bare Pnma-NiSi(010) (shortest cell edge along b), surface Ni atom (bonded to 5 Si, and to Ga of the adsorbate; 0.1 Å below the adsorbate-free surface's top heavy atom) beside intact adsorbed GaMe3, coverage 0.89 per nm²
functional: r2SCAN ΔSCF on r2SCAN+rVV10 geometries
remark: its lab check passed, but had no case like this; the thin slab distorts; the surface is metastable, as it has a lower form; its calibration, in a metal, may not carry over; at best metastable, as a reacted form is lower
Ni 2p3/2 binding energy (referenced to the Fermi level, calibrated to one measured line): 853.15 eV

clean NiAl(110), surface Ni atom (bonded to 6 Al and 4 Ni, and to Mo of the adsorbate; 0.3 Å below the adsorbate-free surface's top heavy atom) beside intact adsorbed MoO2Cl2, coverage 1.08 per nm²
functional: RPBE ΔSCF on r2SCAN+rVV10 geometries
remark: its lab check passed, but had no case like this
Ni 2p3/2 binding energy (referenced to the Fermi level, calibrated to one measured line): 853.40 eV
ΔEB(Ni 2p3/2) relative to the substrate line: 0.52 eV